crystal, symmetry, theory, calculated band gap [eV]
K2 Rb1 S4 U1, "P2/m, monoclinic", HSE06, 2.22